| Crystal | Symmetry | Theory | Result |
|---|---|---|---|
| TiMoZnAl | Pmmm | HSE | electronic density of states near the Fermi level (within about 0.2 eV) 0.309 states/eV per atom; ⟨v_F⟩ 6.051 10⁵ m/s |
| tetragonal LaCo2PbSi | I4mm | mBEEF | electronic density of states near the Fermi level (within about 0.2 eV) 0.511 states/eV per atom |